Simulation summary

DFT-PBE predicts that a neutral C interstitial (C_i) in cubic Laves phase HfMo2 (supercell of 24 atoms, under hafnium-rich conditions) (remark: doubtful: it includes the strain energy of another functional's geometry) has a formation energy of 1.61 eV. DFT-PBE predicts that a neutral Na self-interstitial (Na_i) in ordered Na0.5Li0.5Ta0.5Nb0.5O3 (C2) (relative to the pure elements, supercell of 30 atoms) has a formation energy of 0.49 eV. DFT-PBEsol gives a neutral N-site vacancy (V_N) (site 2 of 4) in Ge1 N4 Si1 Sn1 (Cc) (relative to the pure elements, supercell of 28 atoms) a formation energy of 2.01 eV. PBE+D3 gives a neutral Al-site vacancy (V_Al) in ordered Mg0.5Zn0.5Al2O4 (F-43m) (relative to the pure elements, supercell of 28 atoms) (remark: doubtful: it includes the strain energy of another functional's geometry) a formation energy of 11.85 eV. MACE-MPA-0 (machine-learned potential) gives a neutral As-site vacancy (V_As) (site 3 of 4) in ordered Ga0.8Al0.2P0.2As0.8 (P1) (relative to the pure elements, supercell of 30 atoms) (remark: doubtful) a formation energy of 2.67 eV. DFT-PBE predicts that a neutral Te-site vacancy (V_Te) (site 3 of 5) in ordered BiSbTe2.5Se0.5 (P1) (relative to the pure elements, supercell of 30 atoms) has a formation energy of 1.35 eV. DFT-PBE gives a neutral Si-on-Ge antisite (site 4 of 4) in Ge4Si (P-1) (30-atom cell, Ge-rich) a formation energy of -0.03 eV. MACE-MPA-0+D3(BJ) (machine-learned potential) predicts that a neutral Sc antisite on the In site (Sc_In) in ordered Sc0.5In0.5N (P3m1) (relative to the pure elements, supercell of 36 atoms) has a formation energy of -3.69 eV. DFT-PBEsol predicts that a neutral Si antisite on the Ge site (Si_Ge) in Ge1 N2 O1 Si1 (P1) (relative to the pure elements, supercell of 30 atoms) (remark: doubtful: it relaxed to a cell whose proportions differ from the given one's by over 8%) has a formation energy of -2.69 eV. DFT-PBEsol gives a neutral Al-site vacancy (V_Al) in Al2 In1 Sb3 (I-4m2) (relative to the pure elements, supercell of 30 atoms) a formation energy of 2.43 eV. DFT-PBEsol predicts that a neutral Ga interstitial in InGaNAs (P3m1) (36-atom cell, from the pure elements) has a formation energy of 2.03 eV. r2SCAN+rVV10 gives a neutral Si antisite on the Ta site (Si_Ta) (site 1 of 3) in C2 Si1 Ta1 (P3m1) (relative to the pure elements, supercell of 36 atoms) (remark: doubtful: it includes the strain energy of another functional's geometry) a formation energy of 0.64 eV. DFT-PBEsol gives a neutral B-site vacancy (V_B) in B2 O6 Pb1 Sn1 (R-3) (relative to the pure elements, supercell of 40 atoms) a formation energy of 9.86 eV. DFT-PBEsol predicts that a neutral Si self-interstitial (Si_i) in zinc silicon nitride (P3m1) (-0.75% biaxial epitaxial strain on (0001) (ordered-phase indexing), 36-atom simulation cell, elemental phases as reference) (remark: doubtful) has a formation energy of 3.60 eV. r2SCAN+D3(BJ) gives a neutral Ti-site vacancy (V_Ti) (site 2 of 2) in Si8 Ti3 W1 (C2) (relative to the pure elements, supercell of 36 atoms) (remark: doubtful: it includes the strain energy of another functional's geometry) a formation energy of 2.31 eV. r2SCAN+D3(BJ) predicts that a neutral S-site vacancy (V_S) in demicheleite-(Br) (bismuth sulfobromide) (relative to the pure elements, supercell of 24 atoms) has a formation energy of 1.80 eV. DFT-PBE predicts that a neutral Si vacancy (site 4 of 9) in GeSi9 (R3m) (30-atom cell, Si-rich) (remark: doubtful: it includes the strain energy of another functional's geometry) has a formation energy of 3.19 eV. DFT (LDA) predicts that a neutral H interstitial (H_i) in germanium (P-3m1) (biaxially strained by -2% in the (0001) plane, supercell of 36 atoms, pure-element chemical potentials) (remark: doubtful) has a formation energy of 1.18 eV. DFT-PBE predicts that a neutral In antisite on the Ga site (In_Ga) (site 2 of 4) in ordered In0.2Ga0.8P0.8Sb0.2 (Cm) (relative to the pure elements, supercell of 30 atoms) (remark: doubtful) has a formation energy of 0.30 eV. DFT-PBEsol gives a neutral Zn vacancy (site 1 of 2) in MgZn3O4 (Amm2) (32-atom cell, from the pure elements) a formation energy of 5.76 eV. DFT-PBE gives a neutral Sr self-interstitial (Sr_i) in ordered Ba0.5Sr0.5NbO3 (P4/mmm) (relative to the pure elements, supercell of 30 atoms) (remark: doubtful) a formation energy of 7.13 eV. DFT (LDA) gives a neutral C interstitial (C_i) in ordered Hf0.75Zr0.25N (I4/mmm) (relative to the pure elements, supercell of 32 atoms) (remark: doubtful: it includes the strain energy of another functional's geometry) a formation energy of 3.75 eV. DFT-PBE predicts that a neutral Zn self-interstitial (Zn_i) in Al1 Ga1 O6 Zn3 (R3m) (relative to the pure elements, supercell of 33 atoms) has a formation energy of 3.34 eV. PBE+D3(BJ) predicts that a neutral O-site vacancy (V_O) (site 2 of 2) in ordered MgSn0.5Ge0.5O3 (R3) (relative to the pure elements, supercell of 40 atoms) (remark: doubtful: it includes the strain energy of another functional's geometry) has a formation energy of 4.85 eV. DFT (LDA) predicts that a neutral Mo-site vacancy (V_Mo) (site 2 of 2) in ordered W0.5Mo0.5N (P3m1) (relative to the pure elements, supercell of 32 atoms) has a formation energy of 0.18 eV. MACE-MPA-0+D3(BJ) (machine-learned potential) predicts that a neutral O-site vacancy (V_O) (next to 1 Hf and 2 Sn) in Hf1 O4 Sn1 (Cmmm) (+3% biaxial strain in the (001) plane ({001} in the parent tetragonal cell), 24-atom supercell, referenced to the pure elements) has a formation energy of 4.63 eV. DFT-PBEsol predicts that a neutral Se-site vacancy (V_Se) (site 2 of 2) in Hg6 S1 Se2 Te3 (P3m1) (relative to the pure elements, supercell of 36 atoms) has a formation energy of 1.40 eV. DFT-PBE gives a neutral Mo vacancy (site 2 of 2) in W2Mo3 (C2/m) (25-atom cell, W-rich) (remark: doubtful: it includes the strain energy of another functional's geometry) a formation energy of 2.77 eV. PBE+D3(BJ) predicts that a neutral Pt vacancy (next to 6 Se) in Pt3SSe3Te2 (P3m1) (36-atom cell, from the pure elements) has a formation energy of 2.77 eV. DFT (LDA) predicts that a neutral Zr-site vacancy (V_Zr) in Co2 Zr1 (Fd-3m) (supercell of 24 atoms, under zirconium-rich conditions) (remark: doubtful: it includes the strain energy of another functional's geometry) has a formation energy of 2.34 eV. SevenNet-0+D3(BJ) (machine-learned potential) predicts that a neutral Sb antisite on the Bi site (Sb_Bi) (site 3 of 4) in ordered Bi2SbTe2.5Se0.5 (P3m1) (relative to the pure elements, supercell of 36 atoms) has a formation energy of 0.28 eV. DFT-PBEsol predicts that a neutral C self-interstitial (C_i) in novgorodovaite (CaCH2O3Cl) (relative to the pure elements, supercell of 32 atoms) has a formation energy of 4.32 eV.